DFT results

According to LDA, MgCdPbO4 (Imma, orthorhombic) has a mean Mg–neighbor distance (6 nearest neighbors) of 2.103 angstrom.

According to GGA-PBE, Mg5ZnO6 (C2/m, monoclinic) has a mean Mg–neighbor distance (6 nearest neighbors) of 2.128 angstrom.

At the GGA-PBEsol level, MgSiO3 (C2/m) shows a mean Mg–neighbor distance (6 nearest neighbors) of 2.076 angstrom.